Calculated properties

Formula & Symmetry & System & Method & Remark & Energy relative to the R3m order with 25% unlike pairs [meV/atom] \\
\hline
CuPt-ordered InGaP2 & - & ordered, space group R3m, 50% unlike pairs & PET-MAD-S 1.6+D3(BJ) (machine-learned potential) & - & 2.007 \\
Hg2SSe & R3m, #160 & ordered, space group R3m, 12% unlike pairs & PBEsol+D3 & doubtful: it includes the strain energy of another functional's geometry & -0.175 \\
TiSiC2 & R3m, #160 & ordered, space group R3m, 12% unlike pairs & HSE06 & doubtful: it includes the strain energy of another functional's geometry & -20.97 \\